Computed values

Crystal	Space group	System	Theory	Remark	Result
AlCTi2	P6_3/mmc, No. 194	Au(Ti) center	DFT (r2SCAN)	-	partial charge on gold from Bader analysis -1.36 e; local magnetic moment on Au 0 μ_B; trace of the relaxation volume tensor 0.4 Å3; minimum Au-C distance 2.46 Å; minimum Au-Al distance 2.64 Å; minimum Au-Ti distance 3.08 Å
Au interstitial in a-W64B20N16	-	relaxed from the largest voids, site-averaged	DFT (r2SCAN)	a learned potential made the glass	net atomic charge of Au from Bader analysis, saddle point of the easiest hop -0.67 e; volume of the Bader basin of Au at the easiest hop's saddle 18.4 Å3; magnetic moment of Au at the easiest hop's saddle 0 μ_B; minimum Au–neighbour separation at the saddle point of the most facile hop 2.34 Å
tungsten monocarbide	P-6m2, No. 187	Au(i) diffusion	DFT (r2SCAN)	-	Bader charge of Au in the lowest-energy configuration -0.72 e; m_Au, lowest-energy state 0 μ_B; defect-induced volume change upon relaxation, lowest-energy state 22.1 Å3; d_min(Au-C) in the lowest-energy configuration 2.02 Å; d_min(Au-W) in the lowest-energy configuration 2.37 Å
an extra Au atom in amorphous Ru50Ti50	-	relaxed from the largest voids, mean over sites	DFT (r2SCAN)	a learned potential made the glass	Bader charge of Au at its equilibrium site -1.23 e; QTAIM atomic volume of Au at the equilibrium position 21.2 Å3; m_Au at the local minimum 0 μ_B; first-neighbour distance of the Au atom at its local energy minimum 2.53 Å